Pb2Ge3Si3 in Amm2 by HSE06 => energy of formation 0.27 eV per atom